Calculated properties

[r²SCAN+U] BaMoNpO₆ (C2, no. 5): net magnetic moment μ = 0.3 μ_B/atom
[r²SCAN+U] Be₂Cl₈NpTl (R3̄, no. 148): net magnetic moment μ = 0.3 μ_B/atom
[r²SCAN+U] Gd6NpO12 (R-3): net magnetic moment μ = 0.1 μ_B/atom
[r2SCAN] ZrFe4Zn (F-43m): net magnetic moment μ = 1.4 μ_B/atom